rev-vdW-DF2 predicts that MoF4_ads → MoF3_ads + F_ads on silicon-terminated tetragonal MoSi2(112) (remark: this method puts whole depositions too far uphill) has a ΔE_rxn (species adsorbed separately) of -1.14 eV.

B2GP-PLYP-D3(BJ)//ωB97X-D3(BJ) gives the gas-phase ion-pair formation e⁻ + ZrCp2Me → ZrCpMe⁺ + Cp⁻ + e⁻ (remark: not checked against measurements) a 0 K thermochemical threshold energy of 8.80 eV.

DFT (LDA) predicts that the antipolar Pbca phase of HfO2 (epitaxially strained to the (011) plane of the polar phase at -1% biaxial strain, in its own lowest-energy orientation) (remark: not checked against measurements) has an energy relative to the polar orthorhombic Pca2_1 film of -20.6 meV per formula unit.

transition-state theory on HSE06-D3(BJ)//r²SCAN+rVV10 gives the reaction O-H* + Hf(NMe2)4 → O-Hf(NMe2)3* + HNMe2 (Hf(NMe2)4 = tetrakis(dimethylamido)hafnium) at a full inhibitor layer of acetic acid (bound by AcOH + OH* → C2H3O2* + H2O; 0.7 per nm²) on SiOCH, modeled as methylated amorphous SiO2 with 2.8 Si-CH3 and 1.4 OH per nm² (10 Pa gas pressure, 1.45 nm² cell) (remark: not checked against measurements; from a constrained structure, not a true saddle; one patch of a glass that a learned potential made; the slab may have a lower form; the top may be a constrained point on the way into the layer; with estimated vibrations) an Ea(from adsorbed state, 250 °C) in the Arrhenius rate law of 0.57 eV, a decadic logarithm of the rate coefficient in s⁻¹ for reaction out of the adsorbed state at 250 °C of 4.4, a log kb (base 10, backward reaction, s⁻¹) at 250 °C of 0.0 and a log10 of the reaction probability per impingement at T = 250 °C of -6.8.